Computed values

With PBE0-D3(BJ)//ωB97X-D3(BJ), we obtain for the reactant complex of the gas-phase ligand exchange WH2Cp2 + Al(CH3)2Cl → WHCp2Cl + AlH(CH3)2 (singlet state) (remark: not checked against measurements) an enthalpy at 298 K relative to the separated reactants of -92.2 kJ/mol.
With DFT-r2SCAN, we obtain for the 102 O atoms in amorphous phase of In-Ga-Zn-O with 2:3:1 cation stoichiometry (quenched structure 1, no defects) (remark: not checked against measurements; a learned potential made the glass) a mean initial-state O 1s binding-energy shift (of the 5 bonded to 2 Ga and 1 Zn, relative to the mean of all) of -0.18 eV, a mean initial-state O 1s binding-energy shift (of the 10 bonded to 3 Ga, relative to the mean of all) of 0.52 eV, a mean initial-state O 1s binding-energy shift (of the 12 bonded to 2 In and 1 Ga, relative to the mean of all) of -0.20 eV, a mean initial-state O 1s binding-energy shift (of the 4 bonded to 2 In and 2 Ga, relative to the mean of all) of 0.47 eV, a mean initial-state O 1s binding-energy shift (of the 5 bonded to 2 In, 1 Ga and 1 Zn, relative to the mean of all) of 0.02 eV and a mean initial-state O 1s binding-energy shift (of the 5 bonded to 3 In, relative to the mean of all) of -0.51 eV.